r2SCAN meta-GGA predicts that intermetallic TmHg (Pm-3m, no. 221) has a mean density of states in a window of roughly ±0.2 eV centred on E_F of 3.942 states/eV per atom, an average Fermi velocity of 1.053 10⁵ m/s, a spin polarization near the Fermi level of -87.90 % and a highest spin moment of any atom of 1.444 μB.
DFT (PBE) predicts that dyscrasite (Ag3Sb) (Pmm2, no. 25) (+3% shear, axes [001] and [010]) has a mean density of states in a window of roughly ±0.2 eV centred on E_F of 0.293 states/eV per atom, an average Fermi velocity of 9.384 10⁵ m/s, an elastic strain energy of 1.309 meV/atom and a shear stress of 0.693 GPa.
WC gives Ag (C2/m, no. 12) (biaxial ε_∥ = -1.2%, (001) plane) a mean density of states in a window of roughly ±0.2 eV centred on E_F of 0.273 states/eV per atom and an average Fermi velocity of 13.91 10⁵ m/s.
DFT (PBE) predicts that AgCd (Pm-3m) has a mean density of states in a window of roughly ±0.2 eV centred on E_F of 0.247 states/eV per atom and an average Fermi velocity of 15.63 10⁵ m/s.